PBE run on Bi2 In1 Sb1 Te6, neutral vacant tellurium site (VTe) (next to 2 Bi and 1 In) in a sheet, 20-atom cell (remark: doubtful) finished: electron affinity χ = 4.64 eV
PBEsol run on Cd2 S1 Se1 in P3m1, trigonal, zinc substituting for cadmium (ZnCd) (next to 1 S and 3 Se), 1 in 16 finished: substitution energy E_sub = -0.25 eV
PBE run on As1 Ga6 N5 in P31m, trigonal, lead substituting for gallium (PbGa) (site 2 of 3), 1 in 18 finished: largest atomic spin magnetic moment = 0.143 μB
LDA run on Cs1 F6 Ge1 K1 in P3m1, trigonal (remark: doubtful: it relaxed to a cell whose proportions differ from the given one's by over 8%) finished: E_f = -2.96 eV atom⁻¹
LDA run on H6 Na2 Pt1 in Fm-3m, cubic, (110) surface, 10.2 Å film finished: calculated E_gap = 3.31 eV
PBEsol run on SrCaPb6 in P4/mmm (remark: doubtful: it includes the strain energy of another functional's geometry) finished: SrPb3–CaPb3 mixing energy (Pm-3m endmembers as reference) = 0.4 meV per atom
LDA run on GeSb2Se2Te2 in R-3m, (10-11) surface, 7.1 Å film finished: electron work function = 4.82 eV
PBE run on L21 Co2CrSi (remark: doubtful: the average over energy may be far from the value at the Fermi level itself, and can even change the other way) finished: spin polarisation near the Fermi level = 81.93 %